DFT results

Crystal & Symmetry & Method & ΔEf [eV per atom] \\
\hline
RbAc2AgS4 & Cmcm & r²SCAN+rVV10 & -1.92 \\